Calculated properties

[LAK ΔSCF on r2SCAN geometries] InGaZnO4 with an amorphous structure, metal with a share of the trapped electrons at an O vacancy holding one H (charge -1; with two electrons trapped on metals) (remark: not checked against measurements; a learned potential made the glass; some sites may ionize in a larger cell; some sites aren't minima in HSE06; some sites include a lasting rearrangement of the glass; most sites are probably less stable than at charge +1): site-to-site variation (1σ) in the Ga 2p core-level shift across the 25 sites where the atom in question is Ga = 0.28 eV, site-to-site variation (1σ) in the In 3d core-level shift across the 36 sites where the atom in question is In = 0.33 eV
[transition-state theory on ωB97M-V//r2SCAN+rVV10] a-SiO2 (4.1 OH/nm²), reaction O-H* + Hf(MeCp)2Me(OMe) → O-Hf(MeCp)2Me* + MeOH (Hf(MeCp)2Me(OMe) = methoxo(methyl)bis(methylcyclopentadienyl)hafnium), 1.45 nm² cell, gas at 10 Pa (remark: r2SCAN+rVV10 missed its lab check on sticking probabilities; one patch of a glass that a learned potential made; the reference surface relaxed to a lower form; the slab has a lower form): log10 of net reaction events per site per second at 150 °C, disregarding competing reactions = 2.5, log10 of net reaction events per site per second at 250 °C, disregarding competing reactions = 2.9, log10 of net reaction events per site per second at 350 °C, disregarding competing reactions = 1.7, log10 of net reaction events per site per second at 450 °C, disregarding competing reactions = 0.8